Q: What does GGA-PBEsol give for L11 CoPt (space group R-3m) (-4.5% uniaxial strain along [0001], other dimensions held) (remark: doubtful)?
A: The strain energy is 41.45 meV per atom.

Q: What does PBE+D3(BJ) give for WMoS2Se2 (space group P-6m2) (biaxially strained by +1.5% in the (0001) plane)?
A: The strain energy is 6.174 meV per atom and the half-trace of the in-plane stress tensor (compression negative) is 3.679 GPa.

Q: What does vdW-DF-cx give for rhombohedral BaTiO3 (-1% [0001] uniaxial strain)?
A: The strain energy is 1.000 meV per atom and the uniaxial stress σ (positive in tension) is -2.575 GPa.

Q: What does GFN1-xTB (tight binding) give for CoPtNi2Si4 (space group Pm) (-2% [001] uniaxial strain) (remark: doubtful: it relaxed to a cell whose proportions differ from the given one's by over 8%)?
A: The strain energy is 1.767 meV per atom and the uniaxial stress σ (positive in tension) is -2.077 GPa.

Q: What does DFT-LDA give for YScO3 (space group P63/mmc) (biaxially strained by +3% in the (0001) plane)?
A: The strain energy is 20.64 meV per atom and the half-trace of the in-plane stress tensor (compression negative) is 8.103 GPa.

Task: estimate the GGA-PBEsol result for GaInPSb (space group R3m) (+1.6% [0001] uniaxial strain).
Answer: strain energy 2.110 meV per atom and uniaxial stress σ (positive in tension) 1.631 GPa

Task: estimate the SevenNet-0 (machine-learned potential) result for InGa2AlSb4 (space group Pmm2) (-2.25% biaxial strain in the (100) plane, other dimensions held).
Answer: strain energy 9.937 meV per atom and half-trace of the in-plane stress tensor (compression negative) -2.344 GPa

Task: estimate the GGA-PBEsol result for ZrNbCN (space group R3m) (biaxially strained by +2% in the (0001) plane) (remark: doubtful).
Answer: strain energy 14.74 meV per atom

Q: What does GGA-PBEsol give for AuAgTe4 (space group P2/c) (ε_biax = -4.5% in the (100) plane, all other strains zero) (remark: doubtful)?
A: The strain energy is 21.87 meV per atom.

Task: estimate the PBE+D3 result for Zn2NCl (space group R3m) (-1% biaxial strain in the (0001) plane).
Answer: strain energy 2.108 meV per atom and half-trace of the in-plane stress tensor (compression negative) -2.026 GPa

Task: estimate the SevenNet-l3i5 (machine-learned potential) result for AgAl3 (space group C2/m) (biaxially strained by -1.6% in the (001) plane).
Answer: strain energy 1.325 meV per atom and half-trace of the in-plane stress tensor (compression negative) -0.805 GPa

Task: estimate the PET-OMat-S (machine-learned potential) result for MgZn3S4 (space group Pm) (+2.4% [010] uniaxial strain).
Answer: strain energy 2.723 meV per atom and uniaxial stress σ (positive in tension) 1.725 GPa

Q: What does GGA-PBE give for GeSi3 (space group R3m) (ε_biax = +3% in the (0001) plane, all other strains zero)?
A: The strain energy is 23.28 meV per atom and the half-trace of the in-plane stress tensor (compression negative) is 5.469 GPa.

Q: What does PET-MAD-S 1.6+D3(BJ) (machine-learned potential) give for SnSiO4 (space group P2) (biaxially strained by +1% in the (001) plane)?
A: The strain energy is 0.462 meV per atom and the half-trace of the in-plane stress tensor (compression negative) is 0.490 GPa.

Task: estimate the GGA-PBE result for Tl6VNbO8 (space group Amm2) (biaxially strained by -1.6% in the (001) plane).
Answer: strain energy 1.642 meV per atom and half-trace of the in-plane stress tensor (compression negative) -0.668 GPa

Task: estimate the GGA-PBEsol result for GeSi3O8 (space group C2) (-1% [001] uniaxial strain).
Answer: strain energy 0.389 meV per atom and uniaxial stress σ (positive in tension) -0.406 GPa

Task: estimate the DFT-LDA result for rutile TiO2 (space group P42/mnm) (+3% biaxial strain in the (100) plane, other dimensions held).
Answer: strain energy 31.52 meV per atom and half-trace of the in-plane stress tensor (compression negative) 15.67 GPa

Q: What does PET-OMat-S (machine-learned potential) give for Ce2Cl3Br3 (space group Pm) (-2.4% uniaxial strain along [010])?
A: The strain energy is 1.297 meV per atom and the uniaxial stress σ (positive in tension) is -0.586 GPa.

Task: estimate the PBE+D3(BJ) result for CdI2-type MgBr2 (space group P-3m1) (+1% biaxial strain in the (0001) plane).
Answer: strain energy 1.054 meV per atom and half-trace of the in-plane stress tensor (compression negative) 0.706 GPa

Q: What does GGA-PBEsol give for Ga3AsSb2 (space group Imm2) ([010]–[001] shear strain: +3.6%)?
A: The strain energy is 4.556 meV per atom and the stress in shear is 1.524 GPa.

Task: estimate the PET-OMat-S+D3(BJ) (machine-learned potential) result for Pb2AlTaO6 (space group P4/mmm) ([001]–[110] shear strain: +1.5%).
Answer: strain energy 0.952 meV per atom and stress in shear 1.638 GPa

Task: estimate the PET-OMAD-S (machine-learned potential) result for 10H-SiC (space group P3m1) (+2% strain along [1-100], no Poisson relaxation).
Answer: strain energy 5.962 meV per atom and uniaxial stress σ (positive in tension) 9.109 GPa

Task: estimate the MACE-MPA-0 (machine-learned potential) result for PdPtGeSi (space group Pm) (-2.4% [001] uniaxial strain).
Answer: strain energy 4.418 meV per atom and uniaxial stress σ (positive in tension) -3.820 GPa

Q: What does GGA-PBE give for orthorhombic CsPbBr3 (space group Pnma) (ε_biax = +2.4% in the (001) plane, all other strains zero)?
A: The strain energy is 3.833 meV per atom and the half-trace of the in-plane stress tensor (compression negative) is 0.585 GPa.